| crystal | space group | method | n at 589 nm |
|---|---|---|---|
| Ag2F3O | P-1 | r²SCAN+rVV10 shifted to the HSE06 gap | 3.42 |
| H4Na3Rh | Cmcm | r²SCAN shifted to the HSE06 gap | 1.91 |